{"compound": "hydroxylated α-cristobalite SiO₂(101) (single silanols, 4.9 OH/nm²)", "system": "loss peak (mostly the O-H stretch of weakly hydrogen-bonded OH bonded to Si; the 3rd highest in wavenumber of 3 such) in the infrared difference spectrum (after less before, reacting groups only, field normal to the surface, 20 cm-1 line width) of the step O-MoOCl3* + NH3 → O-MoOCl2(NH2)* + HCl (earlier: MoOCl4 binds at O-H and loses Cl as HCl), 1.6 nm² per periodic cell", "method": "r²SCAN+rVV10", "remark": "not checked against measurements; the product may have lower forms", "infrared intensity lost (per cell, as that of one line of the same height) [km/mol]": 16}
{"compound": "Pt(acac)2 + SiHCl₃ → Pt(SiCl₃)(acac) + Hacac (gas-phase silylation)", "system": "Hacac: acetylacetone (enol), acac: acetylacetonate", "method": "ωB97M-V//ωB97X-D3(BJ)", "remark": "not checked against measurements", "transition-state enthalpy at 298 K (relative to the separated reactants, singlet path, step 1 of 2) [kJ/mol]": 105.3}
{"compound": "monoclinic (P21/c) Hf₀.₅Zr₀.₅O₂ with Gd on 12.5% and Si on 6.25% of cation sites and compensating vacancies on 3.12% of O sites", "system": "fully relaxed Hf₁₃Zr₁₃Gd₄Si₂O₆₂ supercell, one special quasi-random structure", "method": "GGA-PBEsol", "remark": "not checked against measurements", "mean optical permittivity": 4.85}
{"compound": "[Hg(C₂H₄NO₂)₂(H₂O)₂] dissolved in water", "system": "distorted octahedral, singlet, ligand bound by 2 amine N and 2 carboxyl O; ligand, in any protonation state: glycinate", "method": "ωB97M-V/SMD//B3LYP-D4 with no outer waters", "intrinsic atomic orbital charge on Hg [e]": 1.37, "mean intrinsic atomic orbital charge per glycinate ligand [e]": -0.71, "mean intrinsic atomic orbital charge per water ligand [e]": 0.02, "intrinsic atomic orbital charge on the most positive H [e]": 0.418}